Computed values

TiN(111) surface with a full O monolayer at bulk-continuation N sites, one in three O present as O-H, HfCl4 adsorbed on a full inhibitor layer of 3-hexyne (bound by hexyne + H* → C6H11*; 3.1 per nm²), 1.62 nm² cell by transition-state theory on r²SCAN+rVV10 (remark: not checked against measurements; with estimated vibrations) -> log10 of the molecular desorption rate constant in s⁻¹ at 150 °C 12.6
hydroxylated monoclinic HfO2(-111), with 2.3 terminal OH and 2.3 bridging OH per nm², reaction O-[C3H9Si]* + Hf(NMe2)4 → O-Hf(NMe2)3* + [C3H9Si]NMe2 (Hf(NMe2)4 = tetrakis(dimethylamido)hafnium) at a full inhibitor layer of (dimethylamino)trimethylsilane (bound by SiMe3(NMe2) + H* → SiC3H9* + C2H7N; 3.1 per nm²), 1.31 nm² cell, gas at 10 Pa by transition-state theory on ωB97M-V//r²SCAN+rVV10 (remark: not checked against measurements; from a constrained structure, not a true saddle; the final products' energy is unknown; with estimated vibrations) -> lg(r_net / s⁻¹) per site, competing pathways excluded, T = 150 °C -38.9, lg(r_net / s⁻¹) per site, competing pathways excluded, T = 250 °C -33.1, lg(r_net / s⁻¹) per site, competing pathways excluded, T = 350 °C -29.2